Task: estimate the GAM result for Ba2F2OSe2V2 in I4/mmm (remark: not the ground state).
Answer: volume per atom 20 A^3/atom

Task: estimate the AM05 result for GaAlB2Sb4 in Pmm2 (+1% biaxial strain in the (001) plane).
Answer: volume per atom 23 A^3/atom

Q: What does r2SCAN give for Ba2CoFeMn2P4 in C222?
A: The volume per atom is 18 A^3/atom.

Task: estimate the rVV10 result for Cl2GaI in C2/m (at 3 GPa).
Answer: volume per atom 28 A^3/atom